Within DFT-HSE06, Ti$_{3}$Pt$_{3}$Ge$_{2}$C [I$\bar{4}$m2] is found to have a calculated band-gap energy of 1.4 eV. Within revPBE0, ZrVI$_{6}$ [P$\bar{3}$1m] (remark: not the ground state) is found to have a calculated band-gap energy of 2.3 eV. Sn$_{7}$S$_{2}$SeTe$_{4}$ [R3m] (on the lattice of Ge7S2SeTe4) was studied in SCAN, where its calculated band-gap energy equals 0.0 eV. LaIn$_{2}$BiTe$_{2}$S$_{2}$ [P2/m] was studied in LMBJ, where its calculated band-gap energy equals 0.3 eV. TaWMo$_{2}$As$_{4}$ [Pmm2] was studied in AM05, where its calculated band-gap energy equals 0.0 eV. Within HSE12s+SOC, SrCu$_{2}$Te$_{2}$ [I4/mmm] (+2.4% uniaxial strain along [100], other dimensions held) is found to have a calculated band-gap energy of 1.0 eV. Rb2ZrCl2I4 [C2/m] (+0.5% biaxial strain in the (001) plane) was studied in DD-r2SCANH+SOC, where its calculated band-gap energy equals 4.0 eV. BaNiF$_{6}$ [R$\bar{3}$m] was studied in r2SCAN+rVV10, where its calculated band-gap energy equals 2.1 eV.